First-principles data

compound	symmetry	functional	arithmetic mean of the Voigt and Reuss shear moduli [GPa]	Young's modulus (Voigt–Reuss–Hill average) [GPa]	elastic constant C$_{11}$ [GPa]	elastic constant C$_{12}$ [GPa]	elastic constant C$_{13}$ [GPa]	elastic constant C$_{33}$ [GPa]
VTl$_2$CS	P-6m2	PET-OMat-S (machine-learned potential)	25.07	66.23	116.3	65.51	19.20	119.5